aqueous-phase [Mn(H$_2$O)$_6$]3+, spin quintet, in an octahedral ligand field
functional: B3LYP-D4/C-PCM with no outer waters
highest harmonic vibrational frequency: 3818 cm⁻¹

[Zn(C$_2$O$_4$)$_2$(H$_2$O)]²⁻ in aqueous solution, trigonal bipyramidal, singlet, ligand bound by 4 carboxyl O; ligand, in any protonation state: oxalate
functional: B3LYP-D4/C-PCM with no outer waters
highest harmonic vibrational frequency: 3822 cm⁻¹

aqueous [Mn(NH$_3$)$_4$(H$_2$O)$_2$]²⁺ ion, octahedrally coordinated, sextet spin state
functional: B3LYP-D4/C-PCM with no outer waters
highest harmonic vibrational frequency: 3836 cm⁻¹

[WO$_3$(H$_3$SiO$_4$)]⁻ in aqueous solution, tetrahedral, singlet, ligand bound by 1 O, protonated at O ×3; ligand, in any protonation state: silicate
functional: B3LYP-D4/C-PCM with no outer waters
highest harmonic vibrational frequency: 3815 cm⁻¹